DFT results

Calculations on rhombohedral Hf3Te2Se (R32, No. 155) with PET-OMat-S (machine-learned potential) yield a formation energy of -0.79 eV/atom.
With PET-OMat-S (machine-learned potential), we obtain for rhombohedral In3Al2P3Sb2 (R3m, No. 160) a formation energy of -0.20 eV/atom.
With OFR2, we obtain for tetragonal MgRu2Al3 (P4/mmm, No. 123) a formation energy of -0.51 eV/atom.
Calculations on tetragonal HfZr2GeO8 (P-42m, No. 111) with MACE-MPA-0 (machine-learned potential) yield a formation energy of -3.15 eV/atom.
With MS-PBEl, we obtain for tetragonal YPt3P (P4mm, No. 99) a formation energy of -1.05 eV/atom.
Calculations on tetragonal Zr2AgAl (P4/mmm, No. 123) with PET-OMAD-S (machine-learned potential) yield a formation energy of -0.29 eV/atom.
Calculations on monoclinic ScBrI2 (Cm, No. 8) with r²SCAN+D3(BJ) yield a formation energy of -1.64 eV/atom.
Calculations on rhombohedral Ga3AlP2Sb2 (R3m, No. 160) with LDA (remark: doubtful: it includes the strain energy of another functional's geometry) yield a formation energy of -0.19 eV/atom.
With r²SCAN+SOC, we obtain for rhombohedral HfTeH2 (R3m, No. 160) a formation energy of -0.59 eV/atom.
With LAK, we obtain for Mg2CdTi3Ru3Ir3 (Imm2) (remark: doubtful: it includes the strain energy of another functional's geometry) a formation energy of -0.58 eV/atom.
Calculations on hexagonal PbZnSe2 (P6_3mc, No. 186) with PET-OMAD-S (machine-learned potential) yield a formation energy of -0.43 eV/atom.
Calculations on tetragonal LaPdSn2Si (I4mm, No. 107) with PET-MAD-S 1.6 (machine-learned potential) yield a formation energy of -0.65 eV/atom.
Calculations on tetragonal TlAlF4 (P4/mmm, No. 123) with r²SCAN yield a formation energy of -3.26 eV/atom.
With AM05, we obtain for tetragonal Sc3TiZn4 (P4/mmm, No. 123) (remark: doubtful: it includes the strain energy of another functional's geometry) a formation energy of -0.31 eV/atom.
Calculations on Sc2SbTe (R3m) with HSE (remark: doubtful: it includes the strain energy of another functional's geometry) yield a formation energy of -1.18 eV/atom.
With WC, we obtain for Hf3SnS8 (P2) (remark: doubtful: it includes the strain energy of another functional's geometry) a formation energy of -1.19 eV/atom.
Calculations on Y2InCu3O6 (C2/m) with SOGGA (remark: doubtful: it includes the strain energy of another functional's geometry) yield a formation energy of -1.93 eV/atom.
Calculations on orthorhombic ZnThN2 (Pmmn, No. 59) with rVV10+SOC yield a formation energy of -0.94 eV/atom.
With r²SCAN, we obtain for cubic RuPtP (F-43m, No. 216) a formation energy of -0.54 eV/atom.
With r²SCAN+rVV10, we obtain for tetragonal Rb2TiBr4Cl2 (I4/mmm, No. 139) a formation energy of -2.01 eV/atom.
With GGA-PBEsol, we obtain for KLi5H4At2 (C222) a formation energy of -0.57 eV/atom.
Calculations on tetragonal ZrTiPd2Si4 (P4mm, No. 99) with r²SCAN+SOC yield a formation energy of -0.58 eV/atom.
With vdW-DF3-opt1, we obtain for orthorhombic LaCuPt2Zn2 (Cccm, No. 66) a formation energy of -0.66 eV/atom.
With PET-OMat-S (machine-learned potential), we obtain for hexagonal La2TeSeH2 (P-6m2, No. 187) a formation energy of -1.40 eV/atom.